Simulation summary

Ta6CoAs2 in No. 189 by r²SCAN => DOS at the Fermi level (SOC included) 0.76 per eV per atom